r2SCAN+rVV10 gives the reaction PH* → P* + H* (decomposition of an adsorbed fragment; the group's H moves to a surface Ge atom that is bonded to its site) bridging neighbouring atoms of two dimers in one row (Ge and Ge) on otherwise clean germanium (001)-(2×1) surface (2.56 nm² cell) (remark: other bonds change too; the surface rearranged as it relaxed) a d(H–Ge) at the TS (bond formed) of 1.66 Å, a d(P–H) at the TS (bond cleaved) of 2.26 Å and a lower bound on the imaginary frequency of the transition state of 600 cm-1.